DFT results

Within r2SCAN+rVV10, MgZrAs2Se6 (P21/c) is found to have an enthalpy of formation of -0.80 eV per atom.
Zn2RhIr3S8 (P-43m) was studied in r²SCAN, where its modulus of rigidity (G) equals 54 GPa and its Young modulus equals 140 GPa.
KBaZnFeO4 (P-1) was studied in r²SCAN, where its atomic volume equals 15.8 A^3/atom.
Within r2SCAN+rVV10, Mo5NiP2 (P-4) is found to have a net spin moment of 0.00 Bohr magnetons per atom.
Within PBEsol+DMFT at 600 K with a fixed double counting, paramagnetic, V2Pd4Au3 (Immm) (double counting: fixed, bands: pbesol, kelvin: 600) is found to have a DMFT gap in the paramagnetic phase of 0.0 eV, a DMFT mass enhancement of 1.73, a DMFT electronic specific heat coefficient per formula unit of 28.1 mJ/(mol K²), a largest PM-state long-lived site magnetic moment along one axis calculated with DMFT of 1.11 μB and a largest instantaneous local magnetic moment along one axis from DMFT of 2.27 μB.
PdGeAs2 (Pna21) was studied in r2SCAN+rVV10, where its volumetric mass density equals 7.24 g/cm³, its E_hull (compound itself excluded from the hull) equals 19 meV per atom, its E_coh per atom equals 3.91 eV per atom and its density of states at the Fermi energy equals 0.06 per eV per atom.
Within r²SCAN, Mg2CoIr5B2 (P4/mbm) is found to have a maximum local moment m_max of 2.30 μB, a magnetic polarization J of 0.00 T, an absolute DOS spin polarization at EF of 0.00 % and an energy of the lowest non-ferromagnetic order relative to the ferromagnetic state of -19 meV per magnetic atom.
bismuth tetroxide (C2/c) was studied in r²SCAN, where its volumetric mass density equals 9.34 g/cm³, its E_hull (compound itself excluded from the hull) equals -1 meV per atom and its E_coh per atom equals 3.75 eV per atom.
Within r²SCAN, MnAlSn (Cmcm) is found to have a maximum local moment m_max of 3.41 μB, a magnetic polarization J of 0.00 T, an absolute DOS spin polarization at EF of 0.00 % and an energy of the lowest non-ferromagnetic order relative to the ferromagnetic state of -81 meV per magnetic atom.
Within r2SCAN+rVV10, Ag3GaSnO5 (C2/m) is found to have a theoretical bandgap energy of 0.07 eV.
Within PBEsol, YCr2Si2C (P4/mmm) is found to have a modulus of rigidity (G) of 118 GPa and a Young modulus of 288 GPa.
Mg2RhH5 (P4/nmm) was studied in HSE06, where its theoretical bandgap energy equals 1.29 eV.
YFe2GaGe (I4mm) was studied in revTPSS, where its volumetric mass density equals 7.20 g/cm³ and its density of states at the Fermi energy equals 0.28 per eV per atom.
nickel monophosphide (Pbca) was studied in r2SCAN+rVV10, where its net spin moment equals 0.00 Bohr magnetons per atom.
Li3SrCuS3 (R3m) was studied in r²SCAN, where its atomic volume equals 17.8 A^3/atom.
paolovite (Pd2Sn) was studied in r²SCAN, where its net spin moment equals 0.00 Bohr magnetons per atom.
SrZnSb3 (C2/m) was studied in r2SCAN+rVV10, where its atomic volume equals 28.5 A^3/atom.
The (210) facet of Nb3Ni (Pm-3n) (spin-paired calculation) was studied in r²SCAN, where its γ_surf equals 2.57 J/m^2.
CdZnSnSb2Te (P3m1) was studied in r2SCAN+rVV10, where its atomic volume equals 32.2 A^3/atom.
Within r2SCAN+rVV10, the (001) surface of Ni4RuTa3Te4 (P2/m) (no spin) is found to have a γ_surf of 0.20 J/m^2.
CrNiSi2 (P4/mmm) was studied in r²SCAN (remark: the magnetic order is undecided), where its maximum local moment m_max equals 1.84 μB, its magnetic polarization J equals 0.44 T, its absolute DOS spin polarization at EF equals 6 % and its energy of the lowest non-ferromagnetic order relative to the ferromagnetic state equals 1 meV per magnetic atom.
As2TeSeS (P21/c) was studied in r2SCAN+rVV10, where its enthalpy of formation equals -0.10 eV per atom.
Cs2ZrMoO6 (Fm-3m) was studied in HSE06, where its theoretical minimum direct band gap equals 2.60 eV.
Within r2SCAN+rVV10, MoPt3P5 (Pca21) is found to have a volumetric mass density of 9.96 g/cm³, an E_hull (compound itself excluded from the hull) of 98 meV per atom, an E_coh per atom of 5.31 eV per atom and a density of states at the Fermi energy of 0.19 per eV per atom.
When ZnO (P63mc) is measured, the cohesive energy is 174 kcal/mol. When ZnO (phase not stated) is measured, the density is 5606 kg/m³ (hexagonal). Within r²SCAN, h-BN-type ZnO (P63/mmc) is found to have a volumetric mass density of 5.95 g/cm³, an E_hull (compound itself excluded from the hull) of 59 meV per atom and an E_coh per atom of 3.71 eV per atom.
Ta5Ge (I-4) was studied in r²SCAN, where its net spin moment equals 0.00 Bohr magnetons per atom.
GaHfF7 (Cmmm) was studied in r2SCAN+rVV10, where its net spin moment equals 0.00 Bohr magnetons per atom.
Within r²SCAN, Sr3ZrSe5 (C2/c) is found to have a volumetric mass density of 4.50 g/cm³, an E_hull (compound itself excluded from the hull) of 59 meV per atom and an E_coh per atom of 4.69 eV per atom.
Ti2TaC (C2/m) was studied in r²SCAN, where its atomic volume equals 14.6 A^3/atom.
BiMo2O7 (P21/m) was studied in r2SCAN+U+rVV10 (remark: the magnetic order is undecided), where its maximum local moment m_max equals 0.21 μB, its magnetic polarization J equals 0.04 T, its absolute DOS spin polarization at EF equals 13 % and its energy of the lowest non-ferromagnetic order relative to the ferromagnetic state equals 0.0 meV per magnetic atom.
Ca2SnI3 (R-3m) was studied in r2SCAN+rVV10, where its incompressibility equals 17 GPa.
Within r²SCAN, Nb3Mn3ZnSi2 (P-62c) is found to have an enthalpy of formation of -0.41 eV per atom.